Simulation summary

Compound & Case & Method & Remark & Result \\
\hline
Ti at the Rh(111)/TiN(111) coincidence interface with N-terminated TiN & one solute atom per 1.00 nm², matched at 16:13 surface cells, rotated by 13.9°, TiN strained by -0.4% and -0.4% & r²SCAN & this method missed its lab check; an idealized interface, with no sites tried inside the TiN; the host has moments that may be an artifact & Δ(2γ_int) per solute atom in the Rice-Wang model, solute on the TiN fracture surface (negative = embrittling) -0.03 eV; W_sep(segregated) − W_sep(clean) per unit area, solute on the TiN fracture surface 0.00 J m-2 \\
Cu (fcc) sigma-9 (221)[11̄0] symmetric tilt boundary containing Mg & one solute atom per 0.77 nm² & r²SCAN & only its sign was checked against measurements & Rice-Wang change in cleavage work per impurity atom (negative when embrittling), impurity at its minimum-energy site on either cleaved surface -0.43 eV; W_sep(segregated) − W_sep(clean), solute at the lowest-energy site on either fracture surface -0.09 J m-2 \\
Σ3 (112)[11̄0] symmetric tilt CSL boundary in CsCl-type RuAl with Al substituted by W & one solute atom per 0.87 nm² & PBEsol & not checked against measurements & free-surface minus interface segregation energy per solute atom (Rice-Wang, negative = embrittling), with the solute at its as-cleaved surface site 1.21 eV \\
S substituting for Ni at the Σ3 (112)[1-10] symmetric tilt grain boundary in CsCl-type NiAl & one solute atom per 0.80 nm² & PBEsol & not checked against measurements & Rice-Wang change in cleavage work per impurity atom (negative when embrittling), impurity at its minimum-energy site on either cleaved surface -2.98 eV \\
carbon incorporated interstitially at the coincidence phase boundary between (111)-oriented NiSi₂ and (111)-oriented cubic (3C) SiC with each terminated by Si & one solute atom per 1.13 nm², matched at 9:13 surface cells, rotated by 13.9°, SiC strained by 2.9% and 2.9% & PBEsol & the same calculation in r2SCAN missed its lab check; an idealized interface, with no sites tried inside the SiC; the conductor would break within itself first & Δ(2γ_int) per solute atom in the Rice-Wang model, solute on the NiSi₂ fracture surface (negative = embrittling) 0.24 eV \\
bcc W Σ3 (111)[11̄0] symmetric tilt grain boundary containing N solute & one solute atom per 0.70 nm² & PBEsol & only its sign in r2SCAN was checked against measurements & Rice-Wang change in cleavage work per impurity atom (negative when embrittling), impurity at its minimum-energy site on either cleaved surface 0.24 eV \\
manganese at the coincidence-lattice interface between Mo(110) and the Si-terminated (111) face of cubic 3C-SiC & one solute atom per 0.84 nm², matched at 6:5 surface cells, rotated by 19.5°, SiC strained by 2.3% and 0.2% & PBEsol & the same calculation in r2SCAN missed its lab check; an idealized interface, with no sites tried inside the SiC & Rice-Wang change in cleavage work per impurity atom (negative when embrittling), impurity left on the Mo side of the cleaved interface -0.18 eV \\
copper impurity at the (112̄4)[11̄00] symmetric tilt boundary in hexagonal close-packed ruthenium & one solute atom per 0.65 nm² & RPBE & only its sign in r2SCAN was checked against measurements & Rice-Wang change in cleavage work per impurity atom (negative when embrittling), impurity at its minimum-energy site on either cleaved surface -0.96 eV \\
Ga at the Σ5 (310)[001] symmetric tilt grain boundary in fcc Ag & one solute atom per 1.07 nm² & PBEsol & only its sign in r2SCAN was checked against measurements & Rice-Wang change in cleavage work per impurity atom (negative when embrittling), impurity at its minimum-energy site on either cleaved surface 0.07 eV \\
interstitial N at the coincidence interface of C54 TiSi2(001) with Ru(0001) & one solute atom per 0.79 nm², matched at 1:3 surface cells, rotated by 29.9°, Ru strained by 2% and 1.4%, with a the shortest axis and c the longest & RPBE & the same calculation in r2SCAN missed its lab check; an idealized interface, with no sites tried inside the Ru; the conductor would break within itself first & Δ(2γ_int) per solute atom in the Rice-Wang model, solute on the TiSi₂ fracture surface (negative = embrittling) -1.94 eV \\
Zr at the coincidence interface of Cu(111) with N-terminated WC-type TaN(0001) & one solute atom per 0.66 nm², matched at 4:3 surface cells, rotated by 30°, TaN strained by -0.6% and -0.6% & RPBE & the same calculation in r2SCAN missed its lab check; an idealized interface, with no sites tried inside the TaN; the two sides sheared, so it depends on the coverage; the fracture surfaces are metastable & Rice-Wang change in cleavage work per impurity atom (negative when embrittling), impurity left on the Cu side of the cleaved interface 3.08 eV \\
interstitial C at the coincidence interface of Al3Sc(111) with two sheets of graphene & one solute atom per 0.87 nm², matched at 3:16 surface cells, rotated by 30°, graphene strained by 1.8% and 1.8% & rev-vdW-DF2 & the same calculation in r2SCAN missed its lab check; an idealized interface, with no sites tried inside the graphene & Δ(2γ_int) per solute atom in the Rice-Wang model, solute on the Al₃Sc fracture surface (negative = embrittling) 0.01 eV \\
Al at the coincidence interface between Ir(111) and bcc Ta(110) & one solute atom per 0.77 nm², matched at 6:5 surface cells, rotated by 19.5°, Ta strained by 0.8% and -1.3% & r²SCAN & this method missed its lab check; an idealized interface, with no sites tried inside the Ta; the conductor would break within itself first & Rice-Wang change in cleavage work per impurity atom (negative when embrittling), impurity left on the Ta side of the cleaved interface 1.52 eV; W_sep(segregated) − W_sep(clean), solute on the Ta free surface 0.32 J m-2 \\
Ti at the coincidence-site interface formed by Ru(0001) and wurtzite-type AlN(0001̄) with N termination & one solute atom per 0.76 nm², matched at 4:3 surface cells, rotated by 30°, AlN strained by 0.5% and 0.5% & r²SCAN & this method missed its lab check; an idealized interface, with no sites tried inside the AlN & Rice-Wang change in cleavage work per impurity atom (negative when embrittling), impurity left on the Ru side of the cleaved interface 1.34 eV; W_sep(segregated) − W_sep(clean), solute on the Ru free surface 0.28 J m-2 \\
interstitial O at the coincidence interface of B20 CoSi(001) with bcc Ta(110) & one solute atom per 1.15 nm², matched at 6:15 surface cells, rotated by 1°, Ta strained by 2.7% and -3.2% & PBEsol & the same calculation in r2SCAN missed its lab check; an idealized interface, with no sites tried inside the Ta; the interface was relaxed in a higher electronic state; the conductor would break within itself first & Δ(2γ_int) per solute atom in the Rice-Wang model, solute on the CoSi fracture surface (negative = embrittling) 1.14 eV \\
sulfur atom in place of scandium at the Σ5 [001](310) symmetric tilt grain boundary in L12 Al₃Sc & one solute atom per 1.06 nm² & r²SCAN & not checked against measurements & free-surface minus interface segregation energy per solute atom (Rice-Wang, negative = embrittling), with the solute at its as-cleaved surface site -1.25 eV; ΔW_sep (solute at its as-cleaved surface site) -0.19 J m-2; free-surface segregation energy ΔE_seg^FS in Al₃Sc, relative to the solute on a substitutional bulk site, with the solute where cleavage leaves it (negative = segregation favored) -2.98 eV \\